DFT results

With r2SCAN, we obtain for a Ga atom (bonded to 4 O; 3.92 Å from the defect) at an O vacancy (charge 0; the missing O was bonded to 1 In, 1 Ga and 1 Zn; nearest metals Zn at 1.6 Å, Ga at 1.8 Å, In at 2.5 Å, Zn at 2.6 Å and In at 3.1 Å) in amorphous InGaZnO4 of low density (5.24 g/cm³) (remark: such values missed their lab check; a learned potential made the glass) a C_Q (e²qQ/h) of ⁷¹Ga of -11.2 MHz and an asymmetry parameter of the nuclear quadrupole interaction of 0.76.